{"compound": "Hg1 Se2 Zn1", "space_group": "P3m1", "system": "P3m1 order with 38% unlike pairs", "method": "PBE+D3(BJ)", "remark": "doubtful: it includes the strain energy of another functional's geometry", "E_f [eV per atom]": -0.36}
{"compound": "MnGa", "space_group": "P213", "method": "DFT-PBEsol", "E_f [eV per atom]": -0.04}
{"compound": "calcium ruthenium trioxide", "space_group": "I4/mcm", "method": "DFT-PBEsol", "E_f [eV per atom]": -1.87}
{"compound": "Bi1 Cu1 Se2", "space_group": "P3m1", "method": "PBE+D3(BJ)", "E_f [eV per atom]": -0.05, "lab value": "Bi1 Cu1 Se2 (phase not stated): formation enthalpy = -105.9 kJ/mol (298 K, EMF)"}
{"compound": "HfZrO4", "space_group": "R-3m", "method": "SevenNet-0+D3(BJ) (machine-learned potential)", "E_f [eV per atom]": -3.49}
{"compound": "C1 Mg6 N1 Zn2", "space_group": "P4/mmm", "method": "DFT-PBE", "E_f [eV per atom]": -0.07}
{"compound": "Zn4SnSiO8", "space_group": "C2/m", "method": "LAK", "remark": "doubtful: it includes the strain energy of another functional's geometry", "E_f [eV per atom]": -1.99}
{"compound": "mercurous iodide", "space_group": "P6_3mc", "method": "r2SCAN+D3(BJ)", "E_f [eV per atom]": -0.16, "lab value": "Hg2I2 (I4/mmm): formation enthalpy = -28.88 kcal/mol (298 K)"}
{"compound": "Ge1 Se1 Sn1 Te1", "space_group": "P4/mmm", "method": "DFT-r2SCAN", "E_f [eV per atom]": -0.11}
{"compound": "Mo1 O9 W2", "space_group": "Cmmm", "method": "DFT-PBE", "E_f [eV per atom]": -2.03}
{"compound": "Sc2InBN4", "space_group": "P3m1", "method": "PET-OMAD-S (machine-learned potential)", "E_f [eV per atom]": -0.79}
{"compound": "Ce1 Zr1", "space_group": "R-3m", "method": "PET-OMat-S (machine-learned potential)", "E_f [eV per atom]": 0.12}
{"compound": "Al1 As4 B3", "space_group": "Pmm2", "method": "rev-vdW-DF2", "E_f [eV per atom]": 0.42}
{"compound": "Sn3SiO8", "space_group": "Pmmm", "system": "Pmmm order with 0% unlike pairs", "method": "DFT (LDA)", "remark": "doubtful: it includes the strain energy of another functional's geometry", "E_f [eV per atom]": -2.13}
{"compound": "SbBNAs", "space_group": "R3m", "method": "PBE+D3(BJ)", "E_f [eV per atom]": 0.14}
{"compound": "MgSc2Si2", "space_group": "P4mm", "method": "MS2", "remark": "doubtful: it includes the strain energy of another functional's geometry", "E_f [eV per atom]": 0.00}
{"compound": "Ga4 N1 Sb3", "space_group": "Amm2", "method": "DFT-PBE", "E_f [eV per atom]": 0.08}
{"compound": "ScAgO3", "space_group": "Pm-3m", "method": "DFT-PBEsol", "E_f [eV per atom]": -0.89}
{"compound": "Pb4AlV3O13", "space_group": "R3m", "method": "PBE+U", "E_f [eV per atom]": -2.15}
{"compound": "C3 Ge3 Si5 Zr1", "space_group": "P3m1", "method": "PET-OMat-S (machine-learned potential)", "E_f [eV per atom]": 0.22}
{"compound": "B1 magnesium oxide", "method": "PBE+D3(BJ)", "E_f [eV per atom]": -2.87, "lab value": "formation enthalpy = -601.6 kJ/mol (298 K, microcrystal)"}
{"compound": "Fe2RhCo", "space_group": "Cmmm", "method": "MACE-MPA-0 (machine-learned potential)", "E_f [eV per atom]": -0.04}
{"compound": "Al2 O6 Pb1 Zr1", "space_group": "I-42m", "method": "rSCAN", "E_f [eV per atom]": -2.81}
{"compound": "As1 I2 In1 Pb1", "space_group": "P-6m2", "method": "r2SCAN+rVV10", "E_f [eV per atom]": -0.46}
{"compound": "TiO", "space_group": "P63/mmc", "method": "SevenNet-l3i5 (machine-learned potential)", "E_f [eV per atom]": -2.46, "lab value": "TiO (phase not stated): formation enthalpy = -519.7 kJ/mol (298 K)"}
{"compound": "Mo1 S2 Ta1 Te2", "space_group": "P3m1", "method": "r2SCAN+rVV10", "remark": "doubtful: it includes the strain energy of another functional's geometry", "E_f [eV per atom]": -0.69}
{"compound": "O8 Ru3 Ta1", "space_group": "Cmmm", "method": "DFT-PBE", "E_f [eV per atom]": -1.51}
{"compound": "Al5 Ni2", "space_group": "P6_3/mmc", "method": "SevenNet-l3i5 (machine-learned potential)", "E_f [eV per atom]": -0.45}
{"compound": "C2 Nb1 Ta1", "space_group": "R-3m", "method": "DFT-PBEsol", "E_f [eV per atom]": -0.66}
{"compound": "Ba1 Hf1 O6 Pb1 Zr1", "space_group": "P4mm", "method": "DFT-PBE", "E_f [eV per atom]": -2.92}
{"compound": "Co3 Ge1 Ni5 Si3", "space_group": "Pm", "method": "PET-OMat-S (machine-learned potential)", "E_f [eV per atom]": -0.44}
{"compound": "Se1 Te1 V2", "space_group": "C2/m", "method": "MACE-MPA-0 (machine-learned potential)", "E_f [eV per atom]": -0.35}